Computed values

orthorhombic Pt3Si, P at infinite dilution
functional: r2SCAN
remark: it replaces Si; with a chemical potential of -2.41 eV for the replaced atom
solution energy referenced to the solute's elemental chemical potential: -1.28 eV